First-principles data

## indium zinc oxide (amorphous, 1 In per 3 Zn), Zn atom (bonded to 4 O; 2.49 Å from the defect) at interstitial H (charge +1; as a hydroxyl; nearest metals Zn at 2.3 Å, Zn at 2.3 Å, Zn at 2.5 Å, Zn at 2.5 Å and In at 2.6 Å)
LAK on r²SCAN geometries results
remark: such values missed their lab check; a learned potential made the glass
C_Q(⁶⁷Zn): -14.1 MHz

## a-InGaZnO4 at a low density of 4.75 g/cm³, Zn atom (bonded to 4 O and 1 H; to 5 O without the defect; 1.68 Å from the defect) at an O vacancy holding one H (charge +1; as H on metal; the missing O was bonded to 1 In, 1 Ga and 2 Zn; nearest metals Zn at 1.7 Å, Zn at 1.9 Å, Ga at 2.2 Å, In at 2.5 Å and Zn at 3.1 Å)
r2SCAN results
remark: such values missed their lab check; a learned potential made the glass
C_Q(⁶⁷Zn): 17.1 MHz
η (EFG): 0.63

## amorphous In-Ga-Zn-O (In:Ga:Zn = 1:3:6), Zn atom (bonded to 4 O; to 5 O without the defect; 2.88 Å from the defect) at an O vacancy holding one H (charge +1; as H on metal; the missing O was bonded to 1 Ga and 3 Zn; nearest metals Zn at 1.7 Å, Zn at 1.9 Å, Zn at 2.2 Å, Ga at 2.9 Å and Zn at 2.9 Å)
LAK on r²SCAN geometries results
remark: such values missed their lab check; a learned potential made the glass
C_Q(⁶⁷Zn): 46.2 MHz

## amorphous In-Ga-Zn-O (In:Ga:Zn = 4:2:3), Zn atom (bonded to 5 O; 2.67 Å from the defect) at interstitial H (charge -1; as a hydroxyl; nearest metals Zn at 2.3 Å, Zn at 2.5 Å, Zn at 2.7 Å, In at 2.7 Å and In at 2.8 Å)
LAK on r²SCAN geometries results
remark: such values missed their lab check; a learned potential made the glass; it may ionize in a larger cell; metals trap two of the electrons, and in HSE06 such forms are almost never as stable as charge +1
C_Q(⁶⁷Zn): 7.5 MHz

## gallium zinc oxide (amorphous, 1 Ga per 5 Zn), Zn atom (bonded to 4 O; 2.58 Å from the defect) at interstitial H (charge -1; as a hydroxyl; nearest metals Zn at 2.3 Å, Zn at 2.4 Å, Ga at 2.5 Å, Zn at 2.5 Å and Zn at 2.6 Å)
r2SCAN results
remark: such values missed their lab check; a learned potential made the glass; it may ionize in a larger cell; metals trap two of the electrons, and in HSE06 such forms are almost never as stable as charge +1; includes a lasting rearrangement of the glass
C_Q(⁶⁷Zn): -14.0 MHz
η (EFG): 0.50

## amorphous In-Ga-Zn-O (In:Ga:Zn = 2:3:1), Zn atom (bonded to 4 O; 3.99 Å from the defect) at interstitial H (charge +1; as a hydroxyl; nearest metals In at 2.7 Å, In at 2.8 Å, In at 2.9 Å, In at 2.9 Å and In at 3.0 Å)
LAK on r²SCAN geometries results
remark: such values missed their lab check; a learned potential made the glass
C_Q(⁶⁷Zn): 29.7 MHz

## amorphous In-Ga-Zn-O (In:Ga:Zn = 3:1:2), Zn atom (bonded to 4 O; 3.01 Å from the defect) at interstitial H (charge -1; as H on metal; nearest metals Zn at 1.7 Å, In at 1.9 Å, In at 2.8 Å, Zn at 3.0 Å and Zn at 3.2 Å)
LAK on r²SCAN geometries results
remark: such values missed their lab check; a learned potential made the glass; usually not the lowest form at this charge; includes a lasting rearrangement of the glass
C_Q(⁶⁷Zn): -14.1 MHz

## amorphous In-Ga-Zn-O (In:Ga:Zn = 2:1:2), Zn atom (bonded to 4 O at 1.95 to 2.20 Å), quenched sample no. 3, free of defects
LAK on r²SCAN geometries results
remark: such values missed their lab check; a learned potential made the glass
C_Q(⁶⁷Zn): 28.3 MHz

## amorphous In-Ga-Zn-O (In:Ga:Zn = 5:1:3), Zn atom (bonded to 4 O at 1.94 to 2.11 Å), quenched sample no. 3, free of defects
LAK on r²SCAN geometries results
remark: such values missed their lab check; a learned potential made the glass
C_Q(⁶⁷Zn): 14.9 MHz

## indium zinc oxide (amorphous, 2 In per 1 Zn), Zn atom (bonded to 4 O at 1.91 to 2.09 Å), quenched sample no. 2, free of defects
LAK on r²SCAN geometries results
remark: such values missed their lab check; a learned potential made the glass
C_Q(⁶⁷Zn): 24.4 MHz

## gallium zinc oxide (amorphous, 2 Ga per 1 Zn), Zn atom (bonded to 4 O; 2.63 Å from the defect) at interstitial H (charge -1; as a hydroxyl; nearest metals Ga at 2.5 Å, Ga at 2.5 Å, Zn at 2.6 Å, Zn at 2.7 Å and Ga at 3.1 Å)
HSE06 on r²SCAN geometries results
remark: such values missed their lab check; a learned potential made the glass; metals trap two of the electrons, and in HSE06 such forms are almost never as stable as charge +1; includes a lasting rearrangement of the glass
C_Q(⁶⁷Zn): -14.5 MHz

## amorphous In-Ga-Zn oxide (In:Ga:Zn = 5:1:6), Zn atom (bonded to 4 O at 1.97 to 2.05 Å), defect-free, quenched sample 2
HSE06 on r²SCAN geometries results
remark: such values missed their lab check; a learned potential made the glass
C_Q(⁶⁷Zn): 17.2 MHz

## amorphous In-Ga-Zn oxide (In:Ga:Zn = 1:1:4), Zn atom (bonded to 5 O; 3.76 Å from the defect) at an O vacancy holding one H (charge +1; as H on metal; the missing O was bonded to 2 Ga and 1 Zn; nearest metals Zn at 1.9 Å, Ga at 1.9 Å, Ga at 1.9 Å, Ga at 3.2 Å and Ga at 3.4 Å)
LAK on r²SCAN geometries results
remark: such values missed their lab check; a learned potential made the glass
C_Q(⁶⁷Zn): 15.2 MHz

## amorphous In-Ga-Zn-O (In:Ga:Zn = 1:1:2), Zn atom (bonded to 4 O; 3.71 Å from the defect) at an O vacancy holding one H (charge +1; as H on metal; the missing O was bonded to 1 Ga and 2 Zn; nearest metals Zn at 1.7 Å, Zn at 1.8 Å, Ga at 2.6 Å, Zn at 3.1 Å and Ga at 3.2 Å)
r2SCAN results
remark: such values missed their lab check; a learned potential made the glass
C_Q(⁶⁷Zn): 28.6 MHz
η (EFG): 0.39

## amorphous In-Ga-Zn-O (In:Ga:Zn = 10:1:1), Zn atom (bonded to 4 O; 2.31 Å from the defect) at interstitial H (charge -1; as H on metal; nearest metals In at 1.7 Å, In at 2.2 Å, Zn at 2.3 Å, Zn at 3.4 Å and In at 3.5 Å)
HSE06 on r²SCAN geometries results
remark: such values missed their lab check; a learned potential made the glass; usually not the lowest form at this charge; includes a lasting rearrangement of the glass
C_Q(⁶⁷Zn): 18.1 MHz

## amorphous In-Ga-Zn-O (In:Ga:Zn = 1:3:2), Zn atom (bonded to 5 O at 2.01 to 2.25 Å), quenched sample no. 4, free of defects
r2SCAN results
remark: such values missed their lab check; a learned potential made the glass; the sign means little, as η is near 1
C_Q(⁶⁷Zn): 20.2 MHz
η (EFG): 0.98

## gallium zinc oxide (amorphous, 1 Ga per 1 Zn), Zn atom (neighbours O at 1.92, 1.94 and 2.14 Å; H at 1.68 Å; nearest metal Zn at 3.05 Å; 1.68 Å from the defect) at an O vacancy holding one H (charge +1; as H on metal; the missing O was bonded to 2 Ga and 2 Zn; nearest metals Zn at 1.8 Å, Zn at 2.0 Å, Ga at 2.5 Å, Zn at 3.0 Å and Ga at 3.0 Å)
LAK on r²SCAN geometries results
remark: such values missed their lab check; a learned potential made the glass
C_Q(⁶⁷Zn): 17.1 MHz
η (EFG): 0.53

## amorphous In-Zn oxide (In:Zn = 1:2), Zn atom (bonded to 4 O; 3.58 Å from the defect) at interstitial H (charge -1; as a hydroxyl; nearest metals Zn at 2.5 Å, Zn at 2.5 Å, In at 2.5 Å, Zn at 2.6 Å and Zn at 2.8 Å)
r2SCAN results
remark: such values missed their lab check; a learned potential made the glass; metals trap two of the electrons, and in HSE06 such forms are almost never as stable as charge +1
C_Q(⁶⁷Zn): 36.9 MHz
η (EFG): 0.44

## indium zinc oxide (amorphous, 1 In per 5 Zn), Zn atom (with a share of the trapped electrons; neighbours O at 1.94, 1.94 and 2.03 Å; nearest metal In at 2.68 Å; 1.68 Å from the defect) at an O vacancy (charge 0; the missing O was bonded to 1 In and 4 Zn; nearest metals Zn at 1.7 Å, Zn at 1.7 Å, In at 2.3 Å, Zn at 2.3 Å and Zn at 2.4 Å)
r2SCAN results
remark: such values missed their lab check; a learned potential made the glass; it may ionize in a larger cell; the sign means little, as η is near 1
C_Q(⁶⁷Zn): 18.1 MHz
η (EFG): 0.92

## indium zinc oxide (amorphous, 1 In per 1 Zn), Zn atom (bonded to 4 O at 1.91 to 2.10 Å), quenched sample no. 4, free of defects
r²SCAN with semicore states results
remark: such values missed their lab check; a learned potential made the glass
C_Q(⁶⁷Zn): 28.0 MHz

## amorphous In-Ga-Zn oxide (In:Ga:Zn = 2:1:3), Zn atom (bonded to 4 O; 3.66 Å from the defect) at an O vacancy holding one H (charge -1; as H on metal; the missing O was bonded to 1 In, 2 Ga and 1 Zn; nearest metals Ga at 1.3 Å, In at 1.7 Å, Zn at 2.7 Å, Ga at 3.1 Å and Zn at 3.3 Å)
r2SCAN results
remark: such values missed their lab check; a learned potential made the glass; metals trap two of the electrons, and in HSE06 such forms are almost never as stable as charge +1
C_Q(⁶⁷Zn): 26.5 MHz
η (EFG): 0.23